First-principles data

Rh5Pt3 (P4/mmm, #123), (110) slab, d_slab = 3.8 Å by optB88-vdW (remark: doubtful: it includes the strain energy of another functional's geometry) => surface energy γ 2.43 J/m2
MgTi2C (R-3m), (11-20) surface, 6.1 Å film by r²SCAN => surface energy γ 2.23 J/m2
Heusler ZrPd2In, (110) slab, d_slab = 6.9 Å by PET-OMAD-S (machine-learned potential) => surface energy γ 1.40 J/m2
V5Pd7 (C2/m, #12), (100) slab, d_slab = 4.1 Å by PBEsol (remark: doubtful) => surface energy γ 2.36 J/m2
nickel tungstate (P2/c, #13), (110) slab, d_slab = 10.6 Å by LDA+U (remark: not the ground state; doubtful: it includes the strain energy of another functional's geometry) => surface energy γ 1.35 J/m2
SrCa4Mg (P4/mmm), (101) surface, 11.6 Å film by PBEsol => surface energy γ 0.58 J/m2
YZnGa3 (I4mm, #107), (100) slab, d_slab = 8.3 Å by LDA (remark: doubtful: it includes the strain energy of another functional's geometry) => surface energy γ 1.06 J/m2
Fe5CoPt4 (Pmmm, #47), (110) slab, d_slab = 4.3 Å by optB88-vdW (remark: doubtful: it includes the strain energy of another functional's geometry) => surface energy γ 2.11 J/m2
AuAg8 (I4/mmm, #139), (100) slab, d_slab = 12.9 Å by GAM (remark: doubtful: it includes the strain energy of another functional's geometry) => surface energy γ 0.73 J/m2
D019 Ti3Sn, (10-11) slab, d_slab = 10.3 Å by r²SCAN => surface energy γ 1.98 J/m2
Y2Pt6Al (C2/m, #12), (001) slab, d_slab = 6.0 Å by PBEsol => surface energy γ 1.07 J/m2
MgPt5Pd2 (I4/mmm, #139), (100) slab, d_slab = 3.9 Å by r2SCAN+SOC (remark: doubtful: it includes the strain energy of another functional's geometry) => surface energy γ 1.98 J/m2
BaScCuTe3 (P21/m, #11), (110) slab, d_slab = 7.6 Å by r2SCAN+D3(BJ)-ATM+SOC (remark: doubtful: it includes the strain energy of another functional's geometry) => surface energy γ 0.53 J/m2
FeRhCoGa (F-43m), (110) surface, 4.1 Å film by SevenNet-0 (machine-learned potential) => surface energy γ 1.78 J/m2
Sc2IrAg (Fm-3m, #225), (110) slab, d_slab = 4.6 Å by r²SCAN => surface energy γ 1.28 J/m2
BaGaSbF (P4/nmm, #129), (100) slab, d_slab = 9.6 Å by PBEsol => surface energy γ 0.38 J/m2
ScNbN2 (P63/mmc, #194), (11-20) slab, d_slab = 7.6 Å by r2SCAN+SOC (remark: doubtful: it includes the strain energy of another functional's geometry) => surface energy γ 3.11 J/m2
Hg2Zn3Te5 (I-4m2, #119), (100) slab, d_slab = 8.8 Å by r²SCAN (remark: doubtful: it includes the strain energy of another functional's geometry) => surface energy γ 0.23 J/m2
YAuSi (Pnma, #62), (001) slab, d_slab = 3.9 Å by r²SCAN (remark: doubtful: it includes the strain energy of another functional's geometry) => surface energy γ 1.47 J/m2
W7Ni6 (R-3m), (10-11) surface, 12.2 Å film by MEAM (force field) => surface energy γ 2.96 J/m2
Si4CGe3 (P3m1, #156), (11-20) slab, d_slab = 5.5 Å by r2SCAN+rVV10 (remark: doubtful: it includes the strain energy of another functional's geometry) => surface energy γ 0.91 J/m2
RuIrO4 (I41md, #109), (100) slab, d_slab = 9.5 Å by SevenNet-0 (machine-learned potential) => surface energy γ 0.99 J/m2
BaCu2In (P63/mmc), (10-10) surface, 7.8 Å film by LDA (remark: doubtful: it includes the strain energy of another functional's geometry) => surface energy γ 0.98 J/m2
AgGaOS (P21/c, #14), (001) slab, d_slab = 11.6 Å by SevenNet-l3i5+D3(BJ) (machine-learned potential) => surface energy γ 0.65 J/m2